Calculated properties

- tetragonal SbCl3F2 (#82): r²SCAN+D4 density of states effective mass of holes m_dh 14.11 m_e, splitting between the top two valence bands at the VBM 0.13 eV, minimum energy spacing between the highest and second-highest valence bands near the band edge 0.03 eV, magnitude of the exchange splitting of the valence band edge 0.00 eV